With r²SCAN with HSE06 band edges, we obtain for a missing oxygen atom (VO) in CuNbO3 [P21/c] (atomic position 4e: 0.25, 0.62, 0.01) (remark: further charges may be stable) an E_c − ε(2+/0) of 0.43 eV.
Calculations on Zr on Tm's site in Tm3B5O12 [Pmna] (site 4e at 0.13 0 0) with r²SCAN with HSE06 band edges (remark: 4f levels left out) yield an E_c − ε(0/-) of 0.21 eV.